Computed values

## GaAl7N8 (No. 8), vanadium substitutional on Ga, an ordered alloy
r²SCAN results
closest vanadium–nitrogen distance, charge state -1: 2.05 Å
V dopant offset from the lattice site at q = -1: 0.08 Å